First-principles data

[r2SCAN] C dangling bond (three Si back bonds) near the interface of SiO2 with the polar faces of 4H-SiC, 0.8 Å into the 4H-SiC from interface 2, the C face, (000-1), of 4H-SiC against SiO2, total charge +1, reaction: among the atoms of C-H + H in a bond of the channel, a step that breaks C-H and Si-H and forms C-H and C-Si (remark: one path at one site in one model; the reactants have a lower arrangement; the same calculation in HSE06 missed its lab check): energy of the initial state relative to the neutral dangling bond alone, H2 in the gas and a hole at the valence edge of 4H-SiC = -1.14 eV
[r2SCAN] near-interface Si dangling bond with three C back-bonds at Al2O3/4H-SiC(0001), 0.8 Å into the 4H-SiC from interface 1, the Si face, (0001), of 4H-SiC against Al2O3, total charge +1, reaction: Si-H + H on an anion → bare Si + H2 (remark: one path at one site in one model; the same calculation in HSE06 missed its lab check): energy of the initial state relative to the neutral dangling bond alone, H2 in the gas and a hole at the valence edge of 4H-SiC = -2.80 eV, energy of the transition state relative to the neutral dangling bond alone, H2 in the gas and a hole at the valence edge of 4H-SiC = -1.25 eV, energy of the final state relative to the neutral dangling bond alone, H2 in the gas and a hole at the valence edge of 4H-SiC = -1.29 eV